1. NbLaNaKO5 [P4/nmm], substitutional zirconium impurity at the lanthanum site, in the growth environment that most promotes this defect: r2SCAN with HSE06 band edges (remark: further charges may be stable) defect formation energy at mid-gap 0.26 eV
2. GaAlP2 [R3m], interstitial P: HSE06 E(0/+) - E_VBM 0.91 eV, E_CBM - E(0/+) 1.35 eV, E(−/0) - E_VBM 1.11 eV, E_CBM - E(−/0) 1.16 eV
3. Y3ONS2 [C2/m], substitutional manganese impurity at the yttrium site, 4i position, fractional coordinates 0.39, 0, 0.06: r2SCAN with HSE06 band edges ZPL energy for hole capture by the -1 charge state 1.79 eV, structural relaxation energy after a defect of charge -1 captures a hole 0.88 eV, mean phonon energy Eph for capture of a hole by the -1 charge state 42 meV, lower bound on the electron–phonon coupling strength (Huang–Rhys S) for hole capture at defect charge -1 21.2, classical hole capture barrier from the configuration coordinate diagram (initial charge -1) 0.23 eV, photoluminescence peak energy for radiative recombination of a valence-band hole with the defect in charge state -1 0.91 eV
4. Zr2WSi2 [P4/mbm], (100) surface, ending in half a plane of W over Si: r2SCAN outward displacement of the outermost W atoms relative to the slab centre -0.29 Å